First-principles data

Q: What does transition-state theory on rev-vdW-DF2//r2SCAN+rVV10 give for bis(cyclopentadienyl)dimethylhafnium adsorbed on a full inhibitor layer of aniline (bound by aniline + OH* → C6H6N* + H2O; 4.2 per nm²) on a-HfO2 (6.7 OH/nm²) (1.19 nm² cell) (remark: not checked against measurements; one patch of a glass that a learned potential made; with estimated vibrations)?
A: The log10 k_des (k_des in s⁻¹) for desorption of the intact molecule at 150 °C is 12.3.

Task: estimate the r2SCAN-D4/SMD//B3LYP-D4 result for HCl-induced Ge–N bond rupture in the oxidized germanium nitride surface model Ge(OH)3-NH2 under aqueous conditions (3 further explicit waters, etchant at 1 mol/L, its parts already together, associative path) (remark: this method missed its lab check).
Answer: Gibbs free energy of activation ΔG‡ at 25 °C for the greatest climb from the reactants or any previously reached minimum (whether or not on the path) 43.3 kJ/mol and log₁₀(k_TST/s⁻¹) per bond (25 °C, [preassociated etchant] = 1 M) 5.2

Q: What does HSE06 (partly with r2SCAN force constants) + T-matrix and Boltzmann transport give for Ta(In) in ZnInGaO4 in #160 (ordered model, charge +2, no free-carrier scattering, 1e20 defects/cm³, averaged over directions) (remark: the same calculation in r2SCAN missed its lab check on dopants that give free carriers; the defect's scattering is probably a little low; the real, disordered material conducts heat much less well)?
A: The lattice thermal conductivity κL at 200 K is 32.4 W m-1 K-1, the lattice thermal conductivity κL at 400 K is 14.9 W m-1 K-1 and the lattice thermal conductivity κL at 600 K is 9.80 W m-1 K-1.

Task: estimate the HSE06 on r2SCAN geometries result for an In atom (with a share of the trapped electrons; neighbours O at 2.05, 2.10 and 2.15 Å; nearest metal In at 2.81 Å; 3.07 Å from the defect) at interstitial H (charge -1; as a hydroxyl; nearest metals In at 2.6 Å, In at 2.6 Å, Ga at 2.7 Å, Zn at 2.8 Å and In at 3.1 Å) in amorphous indium gallium zinc oxide with an atomic ratio of In:Ga:Zn = 3:1:2 (remark: such values missed their lab check, which had only other elements; a learned potential made the glass; it may ionize in a larger cell; metals trap two of the electrons, and in HSE06 such forms are almost never as stable as charge +1).
Answer: ¹¹⁵In C_Q 243 MHz and asymmetry parameter of the nuclear quadrupole interaction 0.82